TiI4 adsorbed on the Al-terminated Al3Ti(110) surface precovered with 17.1 Al atoms/nm², supercell area of 1.4 nm²
functional: rev-vdW-DF2
remark: an adsorbed state may be short-lived; it may split as it lands
nearest surface Al distance from adsorbate Ti: 2.72 Å
nearest surface Al distance from adsorbate I: 2.67 Å
longest titanium-iodine bond length in the adsorbate: 3.13 Å

TiI4 adsorbed on Al-terminated γ-TiAl(110) precovered with 17.5 Al per nm², supercell area of 1.37 nm²
functional: rev-vdW-DF2
remark: an adsorbed state may be short-lived; it may split as it lands
nearest surface Al distance from adsorbate Ti: 2.71 Å
nearest surface Al distance from adsorbate I: 2.68 Å
longest titanium-iodine bond length in the adsorbate: 3.06 Å